Calculated properties

compound	symmetry	case	theory	remark	result
bare W(110) slab	-	N atom (bonded to 2 C and Si, and to W of the surface) of intact adsorbed SiMe3(NMe2), surface coverage 0.88 nm⁻²	PBEsol ΔSCF on r2SCAN+rVV10 geometries	not checked against measurements	N 1s binding energy plus the adsorbate-free surface's work function, minus the 1s binding energy of N bonded to 2 C and one Si in gas-phase Me3SiNMe2 0.75 eV
alpha-quartz SiO2	P3221	interstitial Au, charge +2, spin 1/2, about C2 symmetry, nucleus: Si with 4 O at 1.57 to 1.70 Å, 2.88 Å from the atom with the most spin, mean of 2 alike	DD-PBE0 on HSE06 geometries	-	net unpaired spin inside the atomic Voronoi polyhedron -0.002 electrons
amorphous phase of InGaZnO₄ (3 K/ps quench)	-	Zn atom (bonded to 4 O; 3.54 Å from the defect) at an O vacancy (charge +2; the missing O was bonded to 3 Ga; nearest metals Ga at 1.7 Å, Ga at 2.1 Å, Ga at 2.7 Å, Ga at 2.7 Å and In at 3.3 Å)	LAK on r2SCAN geometries	such values missed their lab check; a learned potential made the glass; includes a lasting rearrangement of the glass	⁶⁷Zn C_Q -13.4 MHz
bare Ru(0001) slab	-	C atom (in C4O4W; bonded to O and W, and to 2 Ru of the surface; one of 2 alike) of the adsorbed product of the step W(CO)5* → W(CO)4* + CO* (earlier: W(CO)6 dissociates at its bond to CO), surface coverage 0.99 nm⁻²	RPBE ΔSCF on r2SCAN+rVV10 geometries	its lab check passed, but had no case like this; the product may have lower forms	C 1s core-level binding energy relative to E_F (calibrated against one experimental peak) 284.97 eV
gas-phase reaction Mg(iPr)2 → Mg(iPr) + iPr	-	-	ωB97M-V//PBE0-D3(BJ)	not checked against measurements	bond dissociation enthalpy at 298 K 207.2 kJ mol⁻¹; reaction Gibbs free energy at 298 K and 1 bar 156 kJ mol⁻¹; reaction Gibbs free energy at 500 K and 1 bar 118 kJ mol⁻¹; reaction Gibbs free energy at 700 K and 1 bar 81 kJ mol⁻¹
initially bare a-HfO₂ with 10.0 HF adsorbed per nm²	-	removal of one surface atom as HfF4(g), simulation cell with a 1.20 nm² cross-section parallel to the surface	RPBE//r2SCAN+rVV10	not checked against measurements; a rebuilt layer, which a real surface needn't reach; an upper bound; one patch of a glass that a learned potential made	energy of removal at the most favourable site found, using surface ligands where any are needed 0.86 eV
Si(111), with one H on each top Si atom, then modified (H replaced by F: 7.8 per nm²)	-	recoil ejection of SiF from the surface, kick along the outward normal to the group SiF as a whole, which has 3 Si-Si bonds to the surface and whose Si lies 1.61 Å below the highest atom, 1.15 nm² cell at 0 K	DFT (r2SCAN)	Bader's method divides the host's own bonds unreliably	Bader partial charge on the recoil silicon atom before it is kicked 0.78 e; average QTAIM charge of the Si atoms directly bonded to it before the impulse 0.06 e
Mo(110) with 5.4 Cl per nm² on its terrace	-	etch step *MoCl3 + *Cl → MoCl4(g) (the Mo is an adatom, and takes Cl from the terrace), 1.12 nm² cell	RPBE//r2SCAN+rVV10	not checked against measurements; a structure isn't fully relaxed; its electronic state is in doubt	ΔE‡ 0.22 eV; backward barrier from the adsorbed product state 0.55 eV
a-SiN:H ([H] = 20 at.%, cell composition Si₄₄N₆₂H₂₆)	-	one NO molecule, bottleneck of one cell, ring atoms: 9 Si and 9 N, center to nearest atom of unperturbed glass: 1.69 Å, shortest contact: 1.93 Å for O–H	transition-state theory on r2SCAN+rVV10	not checked against measurements; the glass is a bond-switching model; the search can miss sites where the gas takes an electron or reacts; for the intact gas, which may also react with the glass; uncertain by an order of magnitude or more; a real film may be far more permeable	cell-specific log10 permeability (mol/(m s Pa), dilute gas, T = 25 °C) -25.5; cell-specific log10 permeability (mol/(m s Pa), dilute gas, T = 200 °C) -21.9; cell-specific log10 permeability (mol/(m s Pa), dilute gas, T = 400 °C) -20.1
GaAu₂	No. 36	crystal structure from r2SCAN, cell edges a, c, b in order of increasing length	DFT (r2SCAN)	-	Fermi velocity averaged over the Fermi surface 8.93 ×10⁵ m/s
non-crystalline Si₃N₄ with 4.3 surface NH₂ and 4.3 surface NH per square nanometer	-	RuO4 adsorbed on a full inhibitor layer of acetic acid (bound by AcOH + NH2* → C2H3O2* + NH3; 4.3 per nm²), cell footprint 1.16 nm²	HSE06-D3(BJ)//r2SCAN+rVV10	not checked against measurements; one patch of a glass that a learned potential made; the slab has a lower form	adsorption energy for molecular (undissociated) adsorption, negative if favorable -0.65 eV
free pair of neutral hydrogen and iridium atoms	-	lowest electronic state found, relative to the separated-atom limit	scalar-relativistic ωB97M-V	not checked against measurements	interaction energy at a separation of 0.07 Å 8346.4 eV; interaction energy at a separation of 0.1 Å 4750.0 eV; interaction energy at a separation of 0.125 Å 3247.7 eV; interaction energy at a separation of 0.15 Å 2320.9 eV; interaction energy at a separation of 0.2 Å 1287.3 eV; interaction energy at a separation of 0.25 Å 783.0 eV
AlH(Me-amd) adsorbed on Al-terminated θ-CuAl2(001)	-	Me-amd: N,N'-dimethylacetamidinate	rev-vdW-DF2	this method missed its lab check	energy of formation from Al(s), CH₄(g), NH₃(g) and H₂(g) 2.32 eV
Si₀.₅Ge₀.₅(100)-(2×1) slab with one H adsorbed on each atom of the surface dimers	-	reaction Si-H* + SiH2Cl2 → Si-Cl* + SiH3Cl, 1.22 nm² surface unit cell, gas-phase pressure of 10 Pa	transition-state theory on HSE06-D3(BJ)//r2SCAN+rVV10	r2SCAN+rVV10 missed its lab check on sticking probabilities; one random arrangement of the alloy; with estimated vibrations	log10(r_net / s⁻¹) per site at 150 °C, competing reactions neglected -12.1; log10(r_net / s⁻¹) per site at 250 °C, competing reactions neglected -9.7; log10(r_net / s⁻¹) per site at 350 °C, competing reactions neglected -8.0; log10(r_net / s⁻¹) per site at 450 °C, competing reactions neglected -6.8
aqueous cleavage of the Si-Cl bond of Si(OSiH3)2(OH)-Cl (a cluster model of SiO2 with leftover Cl) by HF	-	extra explicit waters: 3, etchant: 1 M, mechanism: associative	ωB97M-V/C-PCM//B3LYP-D4	this method missed its lab check	Gibbs free energy of the reactant complex relative to the separated reactants at 25 °C 27.1 kJ mol⁻¹; free energy of TS1 with respect to the isolated reactants at 25 °C (Si–F formation with 2 H transfers) 51.7 kJ mol⁻¹; Gibbs free energy of the intermediate (adduct) relative to the separated reactants at 25 °C 35.2 kJ mol⁻¹; G_rel of the product complex (25 °C, reference: infinitely separated reactants) -18.1 kJ mol⁻¹
the gas-phase reaction MgCp2 + H2O → MgCp(OH) + CpH	-	-	transition-state theory on ωB97M-V//PBE0-D3(BJ)	not checked against measurements; the saddle lies below the separated products; the barrier from the reactants' complex may be much higher	log10 of the rate per molecule in s⁻¹ at a co-reactant partial pressure of 100 Pa and 200 °C 0.5; log10 of the rate per molecule in s⁻¹ at a co-reactant partial pressure of 100 Pa and 300 °C 1.0; log10 of the rate per molecule in s⁻¹ at a co-reactant partial pressure of 100 Pa and 400 °C 1.4
diamond (C)	-	boron on a lattice site paired with boron on a lattice site, lowest-energy configuration for each charge state	hybrid DFT (HSE06)	-	min eig(P_ij), elastic dipole tensor, q = -1, E_F − E_VBM = 0 (positive for expansion) 6.9 eV; middle eigenvalue of the elastic dipole tensor, charge state -1, E_F at the valence band maximum (positive for lattice expansion) 13.5 eV; maximum eigenvalue of the elastic dipole tensor P_ij for q = -1 and E_F = E_VBM (positive = expansive) 13.5 eV
self-trapped holes (a peroxide at charge +2) in amorphous In-Ga-Zn oxide (In:Ga:Zn = 2:1:3)	-	mean over sites at the top of the valence band	HSE06 (relaxed in HSE06)	a learned potential made the glass; not checked against measurements, and a related check on crystals missed	effective correlation energy U -0.59 eV
a-Ir₈₀Si₂₀	-	from a melt-quench simulation	DFT-PBEsol	a learned potential made the glass	typical distance from Si to the nearest atom of the same element 3.30 Å; typical Si→Ir NN distance 2.36 Å; typical distance from Ir to the nearest atom of the same element 2.62 Å
hydroxylated α-Al2O3(0001), with 15.3 bridging OH per nm²	-	F atom (bonded to C; accepting an H bond from O; one of 2 alike) of intact adsorbed CF2, coverage 0.73 per nm²	r2SCAN ΔSCF on r2SCAN+rVV10 geometries	its lab check passed, but had no case like this	E_B(F 1s) (adsorbate-free surface E_vac = 0, calibrated to one experimental line) 690.62 eV
gas-phase fragmentation of the AgS⁻ anion to Ag⁻ and atomic S	-	-	ωB97M-V//ωB97X-D3(BJ)	not checked against measurements; unsure, as CCSD(T) disagrees	dissociation energy D_0 3.12 eV
Hf₀.₅Zr₀.₅O₂ (Pca2₁) doped with Ti at 6.25% of the cation sublattice	-	(111) film, -3% biaxial strain, one Hf₁₅Zr₁₅Ti₂O₆₄ SQS, lowest-barrier unconstrained switching path found, 32 f.u.	DFT-PBEsol	not checked against measurements; the path passes a structure below both polar states	switching barrier E_b 15.3 meV per formula unit
F_O in amorphous In-Ga-Zn-O (In:Ga:Zn = 5:1:3)	-	on a fourfold-coordinated O site with Zn (1.91, 1.98 Å) and In (2.16, 2.23 Å) neighbors in the defect-free host	HSE06 (relaxed in HSE06)	a learned potential made the glass; not checked against measurements; one site in one model	incorporation energy of ½F₂ into the O vacancy (initial charge +2, final charge +1, Fermi energy at the CBM, negative if exothermic) -3.80 eV
third transition state in the aqueous cleavage of the Si-Si bond of Si(SiH3)F2-SiH3 (a cluster model of silicon) by NH3	-	3 further explicit waters, etchant at 1 mol/L, associative path; at this point: 2 H transfers	ωB97M-V/SMD//B3LYP-D4	-	partial charge on the central Si from IAO population analysis 1.60 e; IAO charge on the leaving Si -0.20 e
Si at the Σ17 (410)[001] symmetric tilt grain boundary in fcc Cu	-	substituting on the most compressed Cu site, one solute atom per 0.79 nm²	DFT (r2SCAN)	this method missed its lab check	segregation energy from substitutional solution in bulk copper (negative when the solute is bound) -0.32 eV
reaction Ti(CH3CH(CH3)O)* → Ti* + CH3CH(CH3)O* on Al-terminated γ-TiAl(110)	-	-	optB88-vdW//rev-vdW-DF2	this method puts whole depositions too far uphill	reaction energy for separately adsorbed reactants and products 0.63 eV
amorphous InGaZnO_x (In/Ga/Zn molar ratio 3/2/1)	-	Ga atom (bonded to 4 O; 3.58 Å from the defect) at an O vacancy holding one H (charge -1; as H on metal; the missing O was bonded to 2 In and 2 Ga; nearest metals In at 2.0 Å, In at 2.3 Å, Ga at 2.3 Å, Ga at 2.3 Å and In at 2.9 Å)	DFT (r2SCAN)	not checked against measurements; a learned potential made the glass; it may ionize in a larger cell; metals trap two of the electrons, and in HSE06 such forms are almost never as stable as charge +1; without the cell's charged background, about 0.2 eV higher per unit of positive charge; with the core hole its sign may differ	Ga 1s XPS binding energy shift (initial-state approximation) referenced to the mean of all Ga sites in the defect-free film 0.07 eV; ΔE_B(Ga 1s, initial state) with respect to the same site in the defect-free cell 0.01 eV
the reaction CF3C(O)O* → CF3* + CO2* on Rh(111)	-	-	RPBE//rev-vdW-DF2	not checked against measurements	reaction energy for separately adsorbed reactants and products -0.07 eV
O vacancy with added H near the interface of SiO2 on the polar faces of GaN	-	0.7 Å inside the a-SiO₂ layer, measured from interface 1 with the Ga-face (0001) of GaN	TASK	one site in one model; shallow levels aren't counted; the passivant doesn't stay bonded at the defect; includes a wider rearrangement of the stack	q(E_F = E_VBM), GaN 3 e; equilibrium charge state with E_F at the conduction band edge of GaN -1 e
ZnEt2 adsorbed on bare GaN(10-10)	-	coverage 0.55 per nm², reacted: split into ZnC2H5 (on N) and C2H5 (on Ga), 1 Zn-C bond opened	ωB97M-V//r2SCAN+rVV10	not checked against measurements; other products may be lower	reactive adsorption energy E_ads vs. gas-phase adsorbate (more negative = stronger binding) -2.86 eV
SiCl4 adsorbed on fluorinated β-Ga2O3(010), with 2.9 terminal F and 8.7 bridging F per nm²	-	coverage 0.73 per nm², reacted: split into SiCl3 (on F) and Cl (on Ga), 1 Si-Cl bond opened	r2SCAN+rVV10	not checked against measurements; the surface is metastable, as it has a lower form; other products may be lower	reactive adsorption energy E_ads vs. gas-phase adsorbate (more negative = stronger binding) -1.49 eV
4H-SiC	-	hydrogen interstitial paired with an arsenic substitutional on silicon, 4H polytype, charge 0, on the Si site with 4 C at 1.88 to 1.89 Å, atom: C with 4 Si at 1.86 to 1.89 Å, 2.2 Å from the defect	r2SCAN ΔSCF	such values missed their lab check	C 1s core-level shift relative to the same site in the perfect crystal -0.24 eV; ΔE_B(C 1s) relative to the perfect-crystal C site average -0.22 eV; initial-state component of the carbon 1s XPS chemical shift, referenced to the same crystallographic site in the defect-free host -0.21 eV; final-state contribution to the C 1s core-level shift relative to the same site in the perfect crystal -0.03 eV